DFT results

LaMnSiN (P4/nmm) (collinear AFM, moments changing sign from one (001) plane to the next) was studied in hybrid DFT (HSE06) (remark: doubtful: it includes the strain energy of another functional's geometry), where its energy relative to the ferromagnetic start equals 2.86 meV per Mn atom.
K₃MnCl₅ (I4/mcm) (non-spin-polarized) was studied in DFT (r2SCAN), where its energy relative to the ferromagnetic start equals 4232 meV per Mn atom.
Within BEEF-vdW, Ba₃Mn₂S₆ (I4/mmm) (collinear AFM, moments changing sign from one (110) plane to the next) (remark: doubtful: it includes the strain energy of another functional's geometry) is found to have an energy relative to the ferromagnetic start of 190.5 meV per Mn atom.
Mn₃Si (Pm3̄n) (collinear AFM, moments changing sign from one (111) plane to the next) was studied in MS-B86bl (remark: doubtful: it includes the strain energy of another functional's geometry), where its energy relative to the ferromagnetic start equals -70.70 meV per Mn atom.
Within AM05, Li₅MnPt₆ (Immm) (non-spin-polarized) (remark: doubtful: it includes the strain energy of another functional's geometry) is found to have an energy relative to the ferromagnetic start of 901.9 meV per Mn atom.
Within DFT (r2SCAN), Zr2MnS4 (Fd-3m) (spins alternating (001) planes) (remark: doubtful: it includes the strain energy of another functional's geometry) is found to have an energy relative to the ferromagnetic start of 21.26 meV per Mn atom.
CaMn₂P₂ (I4/mmm) (collinear AFM, moments changing sign from one (100) plane to the next) was studied in DFT (r2SCAN) (remark: doubtful: it includes the strain energy of another functional's geometry), where its energy relative to the ferromagnetic start equals -85.78 meV per Mn atom.
Within optB88-vdW, Mn₃GeSn₂ (P6/mmm) (collinear AFM, moments changing sign from one (0001) plane to the next) (remark: doubtful: it includes the strain energy of another functional's geometry) is found to have an energy relative to the ferromagnetic start of 22.61 meV per Mn atom.
Mn2Pd4InSn (R-3m) (spins alternating (10-10) planes) was studied in vdW-DF-cx (remark: doubtful: it includes the strain energy of another functional's geometry), where its energy relative to the ferromagnetic start equals 53.58 meV per Mn atom.
MnNb₂S₄Se₂ (P3m1) (non-spin-polarized) was studied in r²SCAN+rVV10 (remark: doubtful: it includes the strain energy of another functional's geometry), where its energy relative to the ferromagnetic start equals 1011 meV per Mn atom.
Within LDA+U, Sc₂MnTeO₈ (Cmmm) (non-spin-polarized) (remark: doubtful: it includes the strain energy of another functional's geometry) is found to have an energy relative to the ferromagnetic start of 2066 meV per Mn atom.
Na₂MnTeO₆ (R3) (non-spin-polarized) was studied in vdW-DF-cx (remark: doubtful: it includes the strain energy of another functional's geometry), where its energy relative to the ferromagnetic start equals 1348 meV per Mn atom.
Mn₆Bi₂P (P6̄2m) (collinear AFM, moments changing sign from one (0001) plane to the next) was studied in DFT (r2SCAN) (remark: doubtful), where its energy relative to the ferromagnetic start equals 34.02 meV per Mn atom.
Y₃MnAl₃SiGe (P6̄) (collinear AFM, moments changing sign from one (101̄1) plane to the next) was studied in hybrid DFT (HSE06) (remark: doubtful: it includes the strain energy of another functional's geometry), where its energy relative to the ferromagnetic start equals -263.6 meV per Mn atom.
Within OFR2, Mn2Ag2AsS6 (C2/m) (spins alternating (100) planes) (remark: doubtful: it includes the strain energy of another functional's geometry) is found to have an energy relative to the ferromagnetic start of -93.40 meV per Mn atom.
Ba₂MnB₂O₆ (C2/m) (non-spin-polarized) was studied in MS1 (remark: doubtful: the cell isn't fully relaxed), where its energy relative to the ferromagnetic start equals 2376 meV per Mn atom.